With PBE+D3(BJ), we obtain for Br1 C2 I1 Y2 (space group Cm, #8) a density of states within about 0.2 eV of the Fermi energy of 0.289 states/eV per atom.
With DFT-LDA, we obtain for a nanosheet of ordered Ta2Se0.5S0.5 (space group P4mm, #99) (layer count 2) a density of states within about 0.2 eV of the Fermi energy of 0.567 states/eV per atom.
Calculations on Te4 Ti3 (space group C2/m, #12) with DFT (PBE) yield a density of states within about 0.2 eV of the Fermi energy of 0.928 states/eV per atom.
Calculations on SrCo2As2 (space group I4/mmm) with DFT (r2SCAN) yield a density of states within about 0.2 eV of the Fermi energy of 0.932 states/eV per atom.
Calculations on the (100) surface of ordered W0.5Mo0.5C (space group Imm2, #44) (film 7.3 angstroms in thickness) with DFT (PBE) yield a density of states within about 0.2 eV of the Fermi energy of 0.403 states/eV per atom.
Calculations on the (010) surface of FeB-type YPt (space group Pnma) (6.7 Å film) with DFT (PBE) yield a density of states within about 0.2 eV of the Fermi energy of 0.554 states/eV per atom.
With DFT-LDA, we obtain for the (10-10) surface of Ca1 Ga2 (space group P63/mmc, #194) (film 15.7 angstroms in thickness) a density of states within about 0.2 eV of the Fermi energy of 0.518 states/eV per atom.
With PBEsol+D3, we obtain for Ga1 Sb1 Te3 (space group R3m, #160) a density of states within about 0.2 eV of the Fermi energy of 0.332 states/eV per atom.
With DFT (PBE), we obtain for the (001) surface of Cu2Sb-type MnAlGe (space group P4/nmm) (11.7 Å film) a density of states within about 0.2 eV of the Fermi energy of 0.472 states/eV per atom, a spin polarization P close to the Fermi level of 1.90 % and a largest atomic spin magnetic moment of 2.038 μB.
With DFT (PBE), we obtain for a (001) film of VPt2 (about 13 Å thick, with Ni for the outermost Pt) a density of states within about 0.2 eV of the Fermi energy of 1.190 states/eV per atom, a spin polarization P close to the Fermi level of 1.10 % and a largest atomic spin magnetic moment of 0.538 μB.
With DFT (r2SCAN), we obtain for a (001)-oriented film of Ni2 Pt1 (approximately 12 Å thick, {110} in cubic notation, with palladium replacing the outermost nickel) a density of states within about 0.2 eV of the Fermi energy of 1.089 states/eV per atom, a spin polarization P close to the Fermi level of -61.70 % and a largest atomic spin magnetic moment of 0.938 μB.
Calculations on the (110) surface of C1 Cr2 N1 Nb2 (space group P4mm, #99) (film 8.5 angstroms in thickness) with RPBE (remark: doubtful) yield a density of states within about 0.2 eV of the Fermi energy of 0.615 states/eV per atom.
With DFT (r2SCAN), we obtain for the (100) surface of C6 Ti5 W1 (space group C2/m, #12) (film 6.4 angstroms in thickness) (remark: doubtful) a density of states within about 0.2 eV of the Fermi energy of 0.301 states/eV per atom.
Calculations on the (010) surface of Au1 La1 (space group Cmcm, #63) (film 17.0 angstroms in thickness) with vdW-DF yield a density of states within about 0.2 eV of the Fermi energy of 1.034 states/eV per atom.
With DFT (PBE), we obtain for the (0001) surface of Pt2 Si3 (space group P63/mmc, #194) (film 6.0 angstroms in thickness) (remark: doubtful) a density of states within about 0.2 eV of the Fermi energy of 0.335 states/eV per atom.
With PW91, we obtain for a sheet of TaMoS4 (space group Pm) (1 layer) a density of states within about 0.2 eV of the Fermi energy of 0.475 states/eV per atom.
Calculations on the (110) surface of SrSi2 (space group I41/amd) (4.6 Å film) with DFT-LDA yield a density of states within about 0.2 eV of the Fermi energy of 0.350 states/eV per atom.
Calculations on the (10-10) surface of Al3 Ba3 Ge2 Si1 (space group R32, #155) (film 4.4 angstroms in thickness) with DFT (PBEsol) (remark: doubtful) yield a density of states within about 0.2 eV of the Fermi energy of 0.294 states/eV per atom.
Calculations on the (110) surface of C1 N1 Ti2 (space group P4/mmm, #123) (film 6.4 angstroms in thickness) with DFT (PBEsol) yield a density of states within about 0.2 eV of the Fermi energy of 0.309 states/eV per atom.
Calculations on the (110) surface of LaPtGe (space group I41md) (7.6 Å film) with DFT (r2SCAN) yield a density of states within about 0.2 eV of the Fermi energy of 0.678 states/eV per atom.
With DFT (PBE), we obtain for the (100) surface of SrAl4 (space group I4/mmm) (6.6 Å film) a density of states within about 0.2 eV of the Fermi energy of 0.508 states/eV per atom.
Calculations on the (010) surface of Pd2GeSi (space group Pmc21) (18.5 Å film) with PBE+rVV10L yield a density of states within about 0.2 eV of the Fermi energy of 0.388 states/eV per atom.
With DFT (PBEsol), we obtain for the (001) surface of MoGe2 (space group Pnma) (12.8 Å film) a density of states within about 0.2 eV of the Fermi energy of 0.374 states/eV per atom.
With DFT (PBEsol), we obtain for the (11-20) surface of C2 Ge1 Pb3 (space group P3m1, #156) (film 3.9 angstroms in thickness) (remark: doubtful) a density of states within about 0.2 eV of the Fermi energy of 0.272 states/eV per atom.
With DFT (r2SCAN), we obtain for the (110) surface of Hf6C5 (space group C2/m) (4.7 Å film) a density of states within about 0.2 eV of the Fermi energy of 0.696 states/eV per atom.
Calculations on a (10-10)-oriented film of zirconium nitride (approx. thickness 11 Å, C instead of the outermost N) with DFT (PBEsol) yield a density of states within about 0.2 eV of the Fermi energy of 0.377 states/eV per atom.
Calculations on the (001) surface of rock-salt ScBi (space group Fm-3m) (8.9 Å film) with BLYP yield a density of states within about 0.2 eV of the Fermi energy of 0.172 states/eV per atom.
Calculations on the (010) surface of Co1 Fe2 Pt1 (space group Immm, #71) (film 6.4 angstroms in thickness) with DFT-LDA yield a density of states within about 0.2 eV of the Fermi energy of 1.166 states/eV per atom, a spin polarization P close to the Fermi level of -68.00 % and a largest atomic spin magnetic moment of 2.843 μB.
With MS2, we obtain for S1 Se1 Ti1 (space group P3m1, #156) a density of states within about 0.2 eV of the Fermi energy of 0.176 states/eV per atom and a mean Fermi velocity ⟨vF⟩ of 3.549 10⁵ m/s.
Calculations on the (001) surface of Cr1 Mo1 Si2 (space group P21, #4) (film 4.7 angstroms in thickness) with DFT (PBEsol) (remark: doubtful) yield a density of states within about 0.2 eV of the Fermi energy of 0.846 states/eV per atom.
Calculations on LiMnS2 (space group R-3m) with DFT (PBE) (remark: not the ground state) yield a density of states within about 0.2 eV of the Fermi energy of 0.443 states/eV per atom, a mean Fermi velocity ⟨vF⟩ of 3.382 10⁵ m/s, a spin polarization P close to the Fermi level of 82.36 % and a largest atomic spin magnetic moment of 3.655 μB.
With DFT (PBEsol), we obtain for CrB-type YGe (space group Cmcm) a density of states within about 0.2 eV of the Fermi energy of 0.489 states/eV per atom and a mean Fermi velocity ⟨vF⟩ of 4.701 10⁵ m/s.